First-principles data

| compound | symmetry | case | theory | remark | result |
|---|---|---|---|---|---|
| hexagonal LiAl5(0001) surface | No. 191 | - | r2SCAN+rVV10 | perhaps lowered by a distortion | surface energy 0.8 J/m² |
| hexagonal Ta2V3Si(11-22) surface | No. 194 | - | PBEsol | - | surface energy 2.8 J/m² |
| Sr2SiS4 | P21 | (10-1) surface | r2SCAN+rVV10 | - | surface energy 0.4 J/m² |
| TiSn7O16 | Immm | - | HSE06 | - | mean atomic volume 12 Å3/atom |
| tetragonal LiSrN | No. 131 | - | r2SCAN | - | mean atomic volume 18 Å3/atom |
| orthorhombic Be2AsN3 | No. 36 | - | HSE06 | - | E_f -0.6 eV per atom |
| orthorhombic cyanogen (C2N2) | No. 61 | start: r²SCAN | GW (G₀W₀@r2SCAN) | - | calculated VBM–CBM gap 8.7 eV |
| orthorhombic ordered Sr0.5Ca0.5Au(001) surface | No. 51 | - | RPBE | - | H adsorption energy (RPBE) -0.082 eV; RPBE adsorption energy of CO -0.36 eV; RPBE ΔΔE_ads (H − CO) 0.28 eV |
| β-tantalum oxynitride(111) surface | No. 14 | - | PBEsol | - | surface energy 1.5 J/m² |
| Ta2WRu | Fm-3m | (111) surface | r2SCAN | - | surface energy 3.4 J/m² |
| tetragonal Zr6PdZn | No. 139 | - | r2SCAN | - | total magnetic moment per atom 0.0 Bohr magnetons per atom |
| tetragonal HfNiSi2(101) surface | No. 129 | spin-restricted | r2SCAN | - | surface energy 1.9 J/m² |